## MgCa₂F₆ (P3̄1m), -3% uniaxial strain parallel to [0001]
HLE17 results
calculated energy gap: 8.9 eV

## Ca3S2Te (P-3m1)
SOGGA11-X results
calculated energy gap: 3.8 eV

## wurtzite BP (P6₃mc), -2.4% uniaxial strain parallel to [0001]
GW (G0W0 from r2SCAN) results
calculated energy gap: 1.8 eV
lab value: unstrained BP (zincblende, F-43m): band gap 2.1 eV (300 K)

## Ag₄Al (I4/m)
r2SCAN meta-GGA results
calculated energy gap: 0.0 eV

## Rb₂AuCl (P4/mmm)
WC results
calculated energy gap: 1.3 eV

## Sc₂GaAlN₄ (P4/mmm)
WC results
calculated energy gap: 0.3 eV

## Pb₃ZnS₂Se₂ (R3m)
HSE06 hybrid DFT results
calculated energy gap: 1.0 eV

## Zr₂P₂O (C2/m), (100) in-plane biaxial strain of -2%
vdW-DF-cx results
calculated energy gap: 0.0 eV

## MgZn₄O₅ (C2/m)
r2SCAN meta-GGA results
calculated energy gap: 2.1 eV
lab value: Zn0.8Mg0.2O (alloy, wurtzite, P63mc): optical gap 3.75 eV (film, 300 K, nominal composition, Mg fraction 0.1725 by EDX, Tauc plot of absorption)

## MgPtCu2 (P4/mmm)
GGA-PBEsol results
calculated energy gap: 0.0 eV

## Y₃PbC (Pm3̄m)
WC results
calculated energy gap: 0.0 eV

## AlB₂ (P6/mmm), +1.2% uniaxial strain parallel to [112̄0]
HSE06 hybrid DFT results
calculated energy gap: 0.0 eV

## Al₅InAs₆ (P3̄1m)
HSE03 results
calculated energy gap: 0.0 eV

## CoNi₃Si₈ (Pm3̄m), -2.25% uniaxial strain parallel to [110]
HISS results
calculated energy gap: 0.0 eV

## Cd₄Se₃S (P4̄3m)
evGW0@r2SCAN results
calculated energy gap: 1.6 eV

## In₂AlP₃ (Imm2)
GGA-PBEsol results
calculated energy gap: 1.3 eV